According to PBEsol, a (010)-oriented surface of Ti₂WCo₃Ge₃ [Amm2, no. 38] (t_film = 20.9 Å) has a work function of 4.05 eV.
At the GW (G0W0 from r2SCAN) level, Zn3Mo2O9 [P21/m] shows a calculated widest gap near the Fermi level of 5.558 eV and a calculated gap between filled and empty levels of 5.558 eV.
At the rVV10 level, W-site Pb (Pb(W)) in 2H-WTe₂ [P6₃/mmc, no. 194] (site fraction 1/8) (remark: doubtful) shows a net spin moment of the cell of 0.390 μB and a largest spin moment on one atom of 0.101 μB.
According to WC, neutral N in an interstitial position (Nᵢ) in Mg₂RhIn₃ [Pmma, no. 51] (supercell of 24 atoms) has a density of states within about 0.4 eV of the Fermi level of 0.328 states/eV per atom.